When a Ga atom (bonded to 4 O; 3.39 Å from the defect) at interstitial H (charge -1; as H on metal; nearest metals Zn at 1.7 Å, Ga at 1.8 Å, Ga at 2.7 Å, Zn at 2.8 Å and Zn at 3.0 Å) in amorphous Ga-Zn-O with Ga:Zn = 1:2 is calculated with r²SCAN (remark: not checked against measurements; a learned potential made the glass; usually not the lowest form at this charge; includes a lasting rearrangement of the glass; without the cell's charged background, about 0.2 eV higher per unit of positive charge; with the core hole its sign may differ), the Ga 1s binding energy shift in the initial-state approximation, relative to the Ga mean in the pristine film is -0.27 eV and the initial-state chemical shift of the Ga 1s XPS binding energy from the same atom's defect-free value is -0.08 eV.
When a Ga atom (neighbours O at 1.83, 1.87, 1.88 and 1.88 Å; nearest metal In at 3.07 Å; 2.28 Å from the defect) at an O vacancy (charge +2; the missing O was bonded to 2 In and 2 Ga; nearest metals Ga at 2.3 Å, Ga at 2.3 Å, In at 2.4 Å, In at 2.4 Å and In at 3.6 Å) in amorphous In-Ga oxide (In:Ga = 2:1) is calculated with r²SCAN (remark: not checked against measurements; a learned potential made the glass; without the cell's charged background, about 0.2 eV higher per unit of positive charge; with the core hole its sign may differ), the Ga 1s binding energy shift in the initial-state approximation, relative to the Ga mean in the pristine film is 0.56 eV and the initial-state chemical shift of the Ga 1s XPS binding energy from the same atom's defect-free value is 0.48 eV.
We ran r²SCAN on a Ga atom (neighbours O at 1.88, 1.90, 1.94, 1.96 and 2.05 Å; nearest metal Ga at 2.92 Å) in amorphous Ga-Zn oxide (Ga:Zn = 5:1) (defect-free, quenched sample 7) (remark: not checked against measurements; a learned potential made the glass) and found that its Ga 1s binding energy shift in the initial-state approximation, relative to the Ga mean in the pristine film is 0.06 eV.
When a Ga atom (bonded to 5 O; 3.97 Å from the defect) at interstitial H (charge -1; as a hydroxyl; nearest metals Ga at 2.5 Å, Zn at 2.5 Å, Ga at 2.5 Å, Ga at 2.5 Å and Ga at 2.7 Å) in amorphous In-Ga-Zn oxide (In:Ga:Zn = 1:4:1) is calculated with r²SCAN (remark: not checked against measurements; a learned potential made the glass; metals trap two of the electrons, and in HSE06 such forms are almost never as stable as charge +1; includes a lasting rearrangement of the glass; without the cell's charged background, about 0.2 eV higher per unit of positive charge; with the core hole its sign may differ), the Ga 1s binding energy shift in the initial-state approximation, relative to the Ga mean in the pristine film is 0.17 eV and the initial-state chemical shift of the Ga 1s XPS binding energy from the same atom's defect-free value is -0.18 eV.